Calculated properties

With rev-vdW-DF2//r2SCAN+rVV10, we obtain for the reaction O-H* + SiMe3(NMe2) → O-SiMe3* + HNMe2 (SiMe3(NMe2) = (dimethylamino)trimethylsilane) on β-Si3N4(0001) with 6.0 OH and 6.0 NH per nm² (1.50 nm² cell) (remark: r2SCAN+rVV10 missed its lab check on barriers; a higher saddle may lie on the way; the saddle covers only part of the step; the slab has a lower form) an activation barrier (from the adsorbed state) of 0.68 eV and a transition-state energy (relative to the separated reactants) of -0.23 eV.

Calculations on gaseous SbH2(SMe) (name: dihydrido(methanethiolato)antimony) with ωB97M-V//ωB97X-D3(BJ) (remark: not checked against measurements) yield a vertical ionization energy of 8.93 eV, an adiabatic ionization energy of 8.53 eV, an adiabatic electron affinity of 0.29 eV and an anion vertical detachment energy of 1.08 eV.

With rev-vdW-DF2, we obtain for the conversion of MoNF* and H* to MoN* and HF* on the mixed Mo–N termination of β-Mo₂N(001) (remark: the saddle is only one stage's, and another may be higher; DFT didn't follow the whole path) a Mo-F distance in the transition state (breaking bond) of 3.12 Å, a F-H distance in the transition state (forming bond) of 0.98 Å, a magnitude of the transition state's imaginary frequency (rigid slab) of 96 cm-1, a net Bader charge on the adsorbate in the transition state of -0.68 e and a zero-point correction to the forward barrier of 0.07 eV.

With DD-r2SCAN, we obtain for a Mn interstitial (Mnᵢ) in Si (net magnetization 4 μB (q = +1), 3 μB (q = 0)) (remark: such values missed their lab check) a relaxation energy (charge +1, from the geometry of charge 0) of 0.08 eV, a Huang Rhys factor (charge +1, from the geometry of charge 0) of 3.5, an effective phonon energy (charge +1, along the +1/0 configuration coordinate) of 23 meV, a relaxation energy (charge 0, from the geometry of charge +1) of 0.08 eV, a Huang Rhys factor (charge 0, from the geometry of charge +1) of 3.3 and an effective phonon energy (charge 0, along the +1/0 configuration coordinate) of 23 meV.